Computed values

tetragonal (P42/nmc) HfO2 with In on 12.5% of the cation sites and compensating vacancies on 3.12% of the O sites, stress-free, one quasi-random Hf28In4O62 cell / HSE06 on r2SCAN+rVV10 geometries (remark: not checked against measurements; the tetragonal cell is distorted, and is tetragonal only on average) / calculated VBM–CBM gap (counting any defect levels): 5.16 eV
Ti:Hf0.5Zr0.5O2 in the antipolar Pbca phase, 6.25 cation% Ti, clamped to the polar phase's (001) plane at +2% biaxial strain, in its own lowest orientation, one quasi-random Hf15Zr15Ti2O64 cell / HSE06 on r2SCAN+rVV10 geometries (remark: not checked against measurements) / calculated VBM–CBM gap (counting any defect levels): 4.61 eV
Sr-doped tetragonal (P42/nmc) Hf0.5Zr0.5O2 with Sr on 3.12% of cation sites and compensating vacancies on 1.56% of O sites, clamped to the polar phase's (111) plane at -2% biaxial strain, in its own lowest orientation, one quasi-random Zr16Hf15SrO63 cell / LDA (remark: not checked against measurements; the tetragonal cell is distorted, and is tetragonal only on average) / calculated VBM–CBM gap (counting any defect levels): 3.82 eV
Zn/Nb co-substituted GaN in the layered hexagonal phase, kept flat, with cation-site fractions of 25% and 12.5%, respectively, stress-free, one quasi-random Ga30Zn12Nb6N48 cell / HSE06 on r2SCAN+rVV10 geometries (remark: this method missed its lab check) / calculated VBM–CBM gap (counting any defect levels): 2.05 eV
antipolar orthorhombic (Pbca) HfO2 with Al on 12.5% of the cation sites and compensating vacancies on 3.12% of the O sites, with the dopants filling adjacent cation planes in turn, normal to the polar phase's c axis, stress-free, Hf28Al4O62 cell / HSE06 on r2SCAN+rVV10 geometries (remark: not checked against measurements) / calculated VBM–CBM gap (counting any defect levels): 5.70 eV
lutetium-doped Hf0.5Zr0.5O2 in the polar Pca2_1 phase, Lu on 12.5% of cation sites with compensating V_O on 3.12% of O sites, stress-free, one quasi-random Hf14Zr14Lu4O62 cell / HSE06 on r2SCAN+rVV10 geometries (remark: not checked against measurements) / calculated VBM–CBM gap (counting any defect levels): 5.33 eV
monoclinic Hf0.5Zr0.5O2, space group P21/c, doped with barium (9.38% of cation sites) and containing 4.69% compensating oxygen vacancies, stress-free, one quasi-random Zr15Hf14Ba3O61 cell / HSE06 on r2SCAN+rVV10 geometries (remark: not checked against measurements) / calculated VBM–CBM gap (counting any defect levels): 5.20 eV
scandium-doped ZrO2 in the polar Pca2_1 phase, Sc on 6.25% of cation sites with compensating V_O on 1.56% of O sites, clamped to the polar phase's (111) plane at +3% biaxial strain, in its own lowest orientation, one quasi-random Zr30Sc2O63 cell / r2SCAN+rVV10 (remark: not checked against measurements; the best-oriented polar phase is strongly distorted) / calculated VBM–CBM gap (counting any defect levels): 3.93 eV